* WTiCO (space group R3m): WC (remark: doubtful: it includes the strain energy of another functional's geometry) ΔE_f -1.21 eV atom⁻¹
* Pt3TeSe5 (space group P31m): r2SCAN+rVV10 (remark: doubtful: it includes the strain energy of another functional's geometry) ΔE_f -0.43 eV atom⁻¹